First-principles data

When CsScPuBr₆ [P312] is calculated with r²SCAN+U, the number of electrons in occupied 4p states per Br atom is 5.4 and the centre of gravity of the occupied Br 4p states with respect to the top of the valence band is -4.60 eV.